Computed values

Crystal & Symmetry & Theory & Remark & Enthalpy of formation [eV atom⁻¹] \\
\hline
cubic ordered RbTa$_{0.75}$Nb$_{0.25}$O$_3$ & Im$\bar{3}$m, #229 & vdW-DF2 & - & -2.9 \\
Ba2CdO3 & Immm & r2SCAN meta-GGA & - & -2.2 \\
monoclinic Ge$_4$Se$_6$Sn & C2/m, #12 & HSE06 hybrid DFT & - & -0.2 \\
orthorhombic CoPt$_2$ & Immm, #71 & MACE-MPA-0 (machine-learned potential) & - & -0.1 \\
SrMg2Y & P4/mmm & HSE06 hybrid DFT & doubtful: it includes the strain energy of another functional's geometry & -0.1 \\
tetragonal ordered CdSn$_{0.5}$Si$_{0.5}$As$_2$ & I$\bar{4}$, #82 & HSE06 hybrid DFT & - & -0.2 \\
Sn2Si3Se6 & C2 & PET-MAD-S 1.6 (machine-learned potential) & - & -0.1 \\
InGaAt6 & C2 & rVV10 & - & -0.4 \\